DFT results

Q: What does r2SCAN, for the best-conducting or the mean polarisation give for Li9Hg (space group R-3m)?
A: The lowest plasmon energy (best-conducting or mean polarization) is 7.35 eV.

Task: estimate the r2SCAN+rVV10 result for orthorhombic AlInSiO4 (space group Pnma, orthorhombic).
Answer: density ρ 3.84 g/cc and cohesive energy 5.91 eV/atom

Task: estimate the r2SCAN, of the electrons alone, at long wavelengths result for orthorhombic ZrRa2Se4 (space group Pbam, orthorhombic).
Answer: optical birefringence 0.254 and index of refraction 2.533

Task: estimate the PET-MAD, harmonic (on a structure that the potential relaxed and DFT didn't) result for Zr2Te3I (space group P3m1).
Answer: lowest Γ-point optical phonon frequency from a machine-learned potential (negative if imaginary) 17 cm^-1, highest Γ-point phonon frequency without LO-TO splitting (machine-learning potential) 228 cm^-1, lowest cell-doubling zone-boundary phonon frequency (MLIP, imaginary modes shown as negative) -43 cm^-1, wavenumber of the largest imaginary mode from a machine-learned force field (written as negative, 0 if absent) -53 cm^-1 and MLIP maximum phonon frequency 228 cm^-1